Relaxed structures from a DFT study of Sn on Zn's site near the interface of amorphous Al2O3 on amorphous InGaZn4O7

They can include metastable forms and reference structures, such as a clean host or a free molecule. Learned potentials proposed many of the starting structures, and made any amorphous part.

A periodic cell (Al104Ga22In22O310SnZn87), relaxed in HSE06:
546
Lattice="11 11 0 -11 11 0 0 0 25.5228" pbc="T T T"
Al 3.625 12.338 0.026
Zn 3.571 15.373 0.038
Zn 0.538 1.335 0.082
Zn 0.554 12.308 0.142
O -2.393 7.746 0.174
O -5.344 14.843 0.197
O 5.517 14.871 0.163
O -2.449 18.744 0.173
Al -0.342 4.598 0.321
Zn -5.916 8.619 0.332
Al -0.312 15.568 0.31
Zn 2.255 17.938 0.316
Zn -0.397 7.911 0.446
Zn 5.119 8.806 0.393
Zn -0.485 18.874 0.445
O -3.988 9.672 0.533
Ga -4.338 11.435 0.45
Ga 6.655 11.5 0.497
O 7.002 9.721 0.591
In -3.452 16.752 0.622
Zn 3.666 4.066 0.715
In -3.425 5.832 0.66
O -7.815 8.849 0.726
O 3.261 8.926 0.71
O 3.164 5.977 1.327
O 5.909 7.191 1.319
O -5.013 7.206 1.383
Zn -2.323 13.2 1.387
Zn 8.638 13.287 1.396
O 3.006 16.61 1.415
O -7.027 12.624 1.55
O 3.978 12.851 1.682
O -0.544 1.536 1.76
O -0.519 12.525 1.807
O -3.212 3.933 2.065
O -0.087 4.502 2.094
O 0.733 7.732 2.144
In -3.252 8.445 2.104
In 7.762 8.407 2.108
O -4.045 12.196 2.086
O 6.882 12.342 2.106
O -3.143 14.851 2.074
O -0.112 15.466 2.087
O 0.86 18.579 2.117
Zn 1.35 5.896 2.252
In -5.121 14.003 2.265
In 5.739 14.19 2.264
Zn 2.324 8.89 2.434
Zn 4.478 17.512 2.372
O -2.479 6.538 2.543
O -2.572 17.466 2.482
Zn -8.608 8.857 2.565
Zn 1.368 16.682 2.559
Sn 4.664 6.35 2.698
Zn 10.698 10.882 2.724
O -6.784 15.179 2.671
Zn -0.293 10.876 2.781
O -1.448 20.309 2.938
O -1.491 9.362 2.979
O -9.32 10.634 2.983
O 1.691 10.684 3.027
Ga -7.931 11.918 2.974
Ga 3.07 11.959 3.032
Zn 0.341 2.814 3.104
Zn 0.34 13.794 3.148
O 4.892 15.872 3.309
In -2.076 4.818 3.634
Zn -0.499 7.742 3.64
O -7.19 7.911 3.614
O 3.723 8.03 3.574
O 6.962 9.526 3.637
In -2.081 15.81 3.644
Zn -0.394 18.759 3.639
O -4.04 9.555 3.658
O 2.132 2.336 3.786
O 2.198 13.447 3.786
O 4.421 11.033 3.856
O -6.586 11.067 3.873
Zn -4.637 11.592 3.897
Zn 6.328 11.658 3.862
O 1.945 5.525 4.306
O -5.15 13.534 4.327
O 5.56 13.541 4.368
O 1.981 16.475 4.436
Zn -5.702 8.925 4.461
Zn 5.246 9.032 4.467
In 3.311 3.853 4.58
Ga -2.342 9.986 4.619
Ga 8.653 9.993 4.582
In 3.449 14.864 4.632
O -0.777 3.413 4.658
O 10.277 11.169 4.723
O -0.768 14.422 4.677
Zn -5.223 5.719 4.841
O -0.7 11.162 4.78
Zn 5.795 5.883 4.925
O -1.023 17.323 4.949
O 0.984 19.423 4.94
O -1.074 6.322 4.991
O 0.913 8.416 4.954
Zn -9.921 10.39 5.04
Zn 2.579 7.345 5.07
Zn 1.091 10.365 5.07
Zn 2.65 18.31 5.096
O -3.413 4.998 5.303
O -3.411 16.086 5.306
O -3.29 11.369 5.426
O 7.672 11.393 5.351
O -4.627 7.362 5.583
In 0.4 4.892 5.656
Zn -6.756 11.471 5.745
Zn 4.25 11.537 5.734
In 0.4 15.852 5.72
O 6.446 7.471 5.761
O -2.047 8.628 5.823
O -1.977 19.65 5.774
Ga -2.849 6.854 5.923
Zn 9.431 12.536 5.916
O -6.357 15.628 5.937
Ga -2.799 17.899 5.947
Zn -1.575 12.487 5.982
O 4.644 15.645 6.085
O -5.934 9.732 6.209
O 5.024 9.783 6.229
O -8.616 11.2 6.206
O 2.399 11.224 6.205
In -4.492 14.244 6.154
In 6.459 14.234 6.19
O 1.81 3.603 6.599
In -0.24 7.998 6.684
O 1.799 14.578 6.673
In -0.199 18.993 6.676
O 3.279 7.702 6.831
Zn -4.391 10.794 6.938
Zn 6.615 10.82 6.916
O 3.274 18.71 6.87
Zn 1.514 1.671 7
O -5.625 12.467 7.003
O 5.375 12.477 7.04
Zn 1.504 12.657 7.035
O 8.191 13.432 7.139
O -2.776 13.482 7.157
Zn -5.656 8.126 7.255
Zn 5.395 8.201 7.32
O 0.568 6.163 7.386
Zn 2.822 9.582 7.423
O 0.585 17.16 7.405
Zn -8.211 9.584 7.457
O -0.297 1.464 7.58
O -0.297 12.444 7.63
O 0.826 9.387 7.688
O 0.811 20.397 7.698
O -2.25 6.906 7.75
O -2.158 17.959 7.755
Zn 4.669 5.145 7.861
Zn 4.683 16.113 7.978
O -4.767 15.061 8.13
Zn 2.327 6.824 8.238
O 6.26 15.043 8.196
Zn 2.336 17.797 8.264
O 6.753 9.626 8.44
Zn -1.298 2.858 8.536
Ga 1.967 3.85 8.473
O -4.255 9.62 8.461
Ga 1.958 14.833 8.526
O -5.395 6.744 8.558
O 5.589 6.737 8.569
Zn -6.756 12.21 8.57
Zn 4.232 12.19 8.599
Zn -1.283 13.871 8.565
Zn 0.072 10.828 8.692
Zn 0.059 21.858 8.671
Zn -4.002 13.404 8.789
Zn 6.998 13.37 8.809
Zn -3.691 5.63 8.854
Zn -0.748 5.723 8.936
O -7.151 10.325 8.934
O 3.853 10.301 8.939
O -8.453 13.132 8.851
O 2.552 13.123 8.915
Zn -3.729 16.63 8.869
Zn -0.765 16.743 8.947
O 3.127 5.121 9.05
O 3.113 16.107 9.123
In -2.672 8.519 9.155
In 8.343 8.532 9.163
O -2.207 4.467 9.343
O 0.403 4.014 9.391
O 0.376 15.018 9.413
O -2.237 15.493 9.352
O -1.499 10.134 9.711
O 9.509 10.149 9.709
O 2.425 7.689 9.908
O -5.304 12.434 9.919
O 5.692 12.409 9.944
O 2.425 18.705 9.91
Zn 5.696 10.247 10.11
Zn -5.305 10.257 10.099
O 8.568 13.045 10.083
O -2.438 13.062 10.084
O -0.527 7.113 10.268
O -9.82 10.992 10.285
O 1.182 10.976 10.309
O -0.52 18.115 10.291
O -3.457 7.097 10.43
Zn -5.474 7.289 10.411
Zn 5.52 7.279 10.42
O -3.458 18.111 10.425
In -8.148 9.622 10.69
In 2.848 9.608 10.695
Ga -2.435 11.39 10.826
Ga 8.568 11.381 10.839
In -8.839 12.714 10.962
In 2.16 12.698 11.008
Ga -2.57 3.683 11.108
Ga 1.105 7.254 11.074
Ga -2.579 14.691 11.117
Ga 1.115 18.263 11.083
Zn 3.475 5.122 11.187
Zn 3.475 16.112 11.232
O 4.766 8.85 11.262
O -6.231 8.857 11.256
Zn 0.41 4.398 11.364
Zn -0.221 9.975 11.423
O -3.828 10.41 11.375
O 7.185 10.378 11.37
Ga -5.597 13.486 11.388
Ga 5.413 13.471 11.407
O -4.397 14.909 11.36
O 6.613 14.893 11.362
Zn 0.403 15.412 11.384
Zn -0.205 20.988 11.415
O -7.299 14.196 11.456
O 3.717 14.188 11.527
Zn -2 6.957 11.729
Zn -2.003 17.955 11.731
O -1.393 4.933 11.844
O -7.5 11.333 11.806
O 3.503 11.314 11.824
O -1.402 15.939 11.858
O -6.052 6.147 11.955
O 4.94 6.139 11.959
O 1.197 8.806 12.047
O 1.205 19.822 12.047
O 0.73 2.66 12.147
O 1.714 5.755 12.055
O 1.712 16.765 12.072
O -1.216 11.437 12.181
O 9.784 11.426 12.195
O 0.73 13.671 12.162
O -1.591 8.657 12.654
O -1.591 19.647 12.661
Zn -4.525 5.303 12.779
Zn -4.533 16.304 12.795
O -2.533 2.645 12.899
O -2.538 13.648 12.898
Zn 4.726 7.849 12.991
Zn -6.266 7.858 12.985
Zn -3.253 9.595 13.025
Zn 7.748 9.577 13.034
Ga -0.804 1.983 13.127
O 5.639 12.628 13.144
O -5.373 12.651 13.13
Ga -0.809 12.985 13.128
Al -6.879 11.542 13.411
Al 4.121 11.534 13.429
O -2.997 6.238 13.615
O -3.002 17.238 13.635
Zn 0.027 8.578 13.699
Zn 0.027 19.575 13.696
Zn -1.33 5.283 13.795
Zn -1.331 16.292 13.812
O 3.004 7.533 13.894
O 3.015 18.543 13.896
Al 2.01 6.064 14.029
Al 2.018 17.079 14.044
Zn 1.571 2.701 14.14
O -4.653 8.337 14.108
O 6.333 8.32 14.119
Ga -3.883 13.425 14.12
Ga 7.119 13.427 14.12
Zn -6.682 14.25 14.102
Zn 4.306 14.261 14.07
O 2.739 4.429 14.24
O 0.229 6.67 14.233
Zn 1.564 13.703 14.161
O -6.768 9.999 14.339
O -7.814 12.665 14.279
O 3.186 12.669 14.283
O 6.183 15.07 14.339
O 2.728 15.438 14.25
O 0.236 17.673 14.261
O 0.198 1.262 14.431
O -0.445 3.745 14.396
O 4.22 9.988 14.355
O 0.197 12.254 14.424
O -0.459 14.743 14.406
O -4.814 15.069 14.354
O 7.214 10.621 14.624
O -3.789 10.653 14.611
O 1.24 20.635 14.832
Al -8.141 8.937 14.95
O 1.239 9.633 14.852
Al -3.431 7.319 14.97
Al 2.852 8.917 14.961
Al -3.439 18.316 14.991
Al -5.207 9.772 15.256
Al 5.785 9.756 15.263
Al -10.629 11.003 15.553
Al 0.368 11.01 15.565
O -1.961 7.829 15.839
O -3.207 12.896 15.777
O 7.796 12.882 15.772
O -1.986 18.847 15.874
O 4.35 5.687 16.027
O 1.82 5.996 15.99
O -1.288 10.428 15.96
O 9.72 10.433 15.97
Al -2.874 11.19 15.984
Al 8.125 11.175 15.99
O 4.349 16.694 16.018
O 1.847 17.025 16.016
Al -0.23 3.778 16.113
Al 0.191 6.706 16.055
Al -0.241 14.785 16.122
Al -5.105 15.768 16.072
Al 5.894 15.78 16.053
Al 0.212 17.714 16.084
Al 2.961 4.435 16.15
O -4.185 6.379 16.231
O -6.412 14.238 16.177
O 4.59 14.246 16.161
Al 2.974 15.435 16.156
O 1.499 3.249 16.267
O 1.493 14.269 16.271
O -4.177 17.365 16.255
O -0.897 5.421 16.589
O -7.82 8.447 16.599
O 3.168 8.396 16.604
O -5.671 11.171 16.565
O 5.335 11.162 16.56
O -0.895 16.433 16.599
O -4.633 8.91 16.7
O 6.317 8.884 16.715
O -3.605 4.159 16.966
Al -1.272 8.966 16.959
O -3.611 15.151 16.992
Al -1.266 19.977 16.98
O 0.323 8.184 17.067
O -10.064 11.511 17.056
O 0.9 11.552 17.067
Al -6.163 12.781 17.138
Al 4.844 12.782 17.108
O 0.335 19.206 17.076
O -1.147 2.876 17.242
O -1.154 13.882 17.251
Al 3.502 6.492 17.408
Al 3.488 17.499 17.4
Al 1.621 1.981 17.526
Al -2.461 5.375 17.529
Al 1.618 13.007 17.535
Al -3.046 13.536 17.541
Al 7.968 13.546 17.517
Al -2.468 16.378 17.537
O -3.266 11.029 17.727
O 7.737 10.98 17.731
Al -4.588 7.464 17.789
Al 6.407 7.451 17.81
Al 1.905 8.636 17.845
Al 1.925 19.686 17.841
O 3.061 4.725 17.935
O 3.287 12.534 17.935
O 3.074 15.73 17.939
Al 6.077 10.233 17.98
Al -4.919 10.253 17.98
O -7.716 12.535 17.974
O -4.847 13.348 18.239
O 6.174 13.335 18.2
O -5.996 6.582 18.434
O 5.003 6.568 18.461
O -3.229 6.599 18.563
O 2.398 7.172 18.625
O -3.239 17.59 18.587
O 2.398 18.21 18.618
O -1.525 9.435 18.657
O -1.496 20.438 18.684
O 2.22 10.034 18.826
O 1.082 2.925 18.916
O -8.786 10.05 18.885
O 1.094 13.942 18.931
Al -0.809 3.074 19.101
O -1.845 4.57 19.083
O -5.006 8.826 19.074
O 5.998 8.814 19.1
O -2.208 12.902 19.095
O 8.793 12.89 19.077
Al -0.805 14.082 19.096
O -1.839 15.579 19.092
Al -2.062 11.141 19.228
Al 8.942 11.134 19.24
Al 3.329 11.338 19.238
O -5.909 11.136 19.328
O 5.087 11.124 19.318
Al -7.669 11.35 19.296
Al 2.465 4.155 19.456
Al 2.514 15.184 19.489
Al -5.305 14.103 19.749
Al 5.738 14.097 19.707
O -4.558 4.692 20.037
Al -1.001 8.503 20.045
O 1.137 5.261 20.092
Al -2.824 5.624 20.139
Al -5.817 5.932 20.065
Al 5.175 5.936 20.1
O 0.726 8.409 20.105
O -7.108 14.125 20.123
O 3.945 14.095 20.099
O -4.574 15.691 20.075
O 1.135 16.294 20.059
Al -2.819 16.622 20.149
Al -0.986 19.512 20.082
O 0.738 19.421 20.195
Al 2.016 6.937 20.328
O -0.321 11.249 20.26
O 10.688 11.258 20.291
Al 2.025 17.956 20.326
O -1.658 6.989 20.45
Al 1.183 10.138 20.404
Al -9.81 10.156 20.471
O -3.245 10.813 20.542
O -1.669 18.003 20.465
Al -5.953 8.635 20.552
Al 5.034 8.649 20.571
O 7.763 10.808 20.557
O 3.57 16.557 20.627
O 3.558 5.612 20.671
Al 6.111 11.343 20.849
O 2.449 11.416 20.775
O -0.471 3.033 20.939
O -8.525 11.415 20.86
Al -4.891 11.351 20.87
O -0.476 14.037 20.936
O -7.673 8.3 20.958
O 3.301 8.35 20.952
O 5.914 13.066 21.13
O -5.14 7.152 21.177
O 5.793 7.159 21.246
O -5.181 13.059 21.173
Al 0.569 15.365 21.411
Al 0.562 4.351 21.459
O -1.478 9.184 21.624
O -5.723 9.991 21.634
Al -0.26 12.436 21.648
Al -0.254 1.443 21.688
O 5.299 9.991 21.651
O -1.488 20.187 21.659
Al 4.274 13.622 21.833
Al -6.825 13.653 21.878
O -2.631 5.539 22.002
O 2.176 14.752 22.034
O -2.636 16.544 22.011
O 2.192 3.769 22.096
O 1.805 6.674 22.131
O 1.84 17.615 22.125
Al -1.959 7.284 22.171
Al -2.585 10.484 22.206
Al 8.41 10.496 22.228
Al -1.976 18.287 22.188
O 0.988 10.011 22.333
O -10.073 10.1 22.418
Al 3.25 5.346 22.498
O -1.766 12.13 22.505
O 9.232 12.132 22.53
Al 3.281 16.312 22.497
Al 2.357 11.312 22.563
Al -7.999 8.034 22.723
Al 2.872 8.153 22.687
Al -8.69 11.342 22.673
O 3.966 12.147 22.758
O -6.316 15.109 22.819
O 4.711 15.064 22.814
O -4.163 11.312 22.939
O -7.122 12.227 22.918
O 1.065 12.59 22.911
O -0.223 15.818 22.942
O 1.043 1.669 22.958
O -0.237 4.83 22.972
O -3.351 7.901 22.998
O 7.636 7.908 23.023
O 6.837 11.329 22.979
O -6.778 6.79 23.147
Al -5.012 7.187 23.064
Al 5.961 7.243 23.108
Al -2.066 4.589 23.337
O 4.142 6.896 23.273
O -0.573 7.502 23.27
Al -2.05 15.565 23.313
O -0.568 18.484 23.265
Al -0.38 9.308 23.362
O -7.711 9.79 23.433
Al -5.908 10.476 23.367
Al 5.073 10.575 23.367
O -3.463 14.377 23.374
O 7.542 14.375 23.384
Al -0.403 20.296 23.387
O 3.261 9.861 23.462
Al -3.116 12.657 23.514
Al 7.891 12.663 23.538
Al 0.812 17.344 23.633
Al 0.792 6.382 23.704
Al 1.685 3.352 23.848
Al 1.648 14.251 23.756
O -2.04 9.939 23.866
O 8.953 9.947 23.901
Al -4.99 15.203 24.004
Al 6.037 15.205 24.002
O 2.256 5.174 24.077
O -5.235 8.824 24.05
O 5.776 8.891 24.079
O 2.275 16.077 24.079
O -4.455 5.861 24.204
O 1.907 7.902 24.207
O -4.523 16.877 24.208
O 1.938 18.844 24.183
Al -3.258 8.84 24.541
Al 7.703 8.877 24.553
O 3.014 13.726 24.753
Al -8.893 9.533 24.932
O -7.975 13.857 24.915
Al 2.115 9.564 25.003
O -5.916 11.334 25.013
O 0.39 3.19 25.097
O -1.959 4.711 25.119
Zn 3.147 6.724 25.117
O 0.294 9.587 25.057
O 5.061 11.409 25.071
O 0.378 14.145 25.059
O -1.923 15.734 25.088
O 0.289 20.492 25.101
O -8.854 11.328 25.198
O -2.987 12.444 25.231
O 8.017 12.466 25.258
Al -7.367 12.294 25.366
O 0.348 17.141 25.408
O 0.326 6.146 25.451
O 2.183 11.322 25.484
